Simulation summary

Ga5AlP4Sb2 [P3m1]
functional: PET-OMAD-S (machine-learned potential)
lowest optical phonon at the zone centre (negative if imaginary): 29.90 cm⁻¹

monoclinic Al2 B1 Ga1 In1 P5 [Cm]
functional: PET-OMAD-S (machine-learned potential)
lowest optical phonon at the zone centre (negative if imaginary): 64.60 cm⁻¹

trigonal Cd3 Hg1 S1 Se3 [P3m1]
functional: r2SCAN meta-GGA
lowest optical phonon at the zone centre (negative if imaginary): 22.17 cm⁻¹

Cd3PtAu2 [P4/mmm]
functional: r2SCAN meta-GGA
lowest optical phonon at the zone centre (negative if imaginary): 42.80 cm⁻¹

Cd5ZnS4Te2 [P3m1]
functional: GGA-PBEsol
lowest optical phonon at the zone centre (negative if imaginary): 20.53 cm⁻¹

TiWInC [P63mc]
functional: GGA-PBEsol
lowest optical phonon at the zone centre (negative if imaginary): 61.63 cm⁻¹

CoCu4Al7 [Cmm2]
functional: MACE-MPA-0 (machine-learned potential)
lowest optical phonon at the zone centre (negative if imaginary): -68.67 cm⁻¹

monoclinic intermetallic Ru3AgCu4 [P2/m]
functional: PET-OMat-S (machine-learned potential)
lowest optical phonon at the zone centre (negative if imaginary): 76.10 cm⁻¹